Computed values

## aqueous oxidation of the Si-H bond of Si-H at a corner of a ten-atom cage cut from silicon and capped with H, as on a (111) face (a cluster model of silicon) by peracetic acid, +3 explicit H2O, 1 M etchant, 1-step oxidation
ωB97M-V/SMD//B3LYP-D4 results
remark: this method missed its lab check
complexation free energy at 25 °C (reactant complex minus separated reactants): 22.2 kJ/mol
ΔG(separated reactants → product complex) at 25 °C: -379.1 kJ/mol

## alpha-quartz SiO2 in P3_221, No. 154, (Al_Si + H_i) complex, charge -1, spin 1/2, about C1 symmetry, nucleus: O with 2 Si at 1.61 to 1.62 Å, 2.45 Å from the atom with the most spin
PBEsol on HSE06 geometries results
remark: this charge is never the stable one
¹⁷O isotropic hyperfine coupling constant: -12.3 MHz
anisotropic part b of the ¹⁷O hyperfine interaction (A∥ = a_iso + 2b): -3.68 MHz
¹⁷O quadrupolar coupling constant CQ: -5.12 MHz
spin density integrated over the atom's Voronoi cell: 0.022 electrons